compound  symmetry  method  theoretical band gap [eV]
Bi10Ge4O23  P1  hybrid DFT (HSE06)  3.1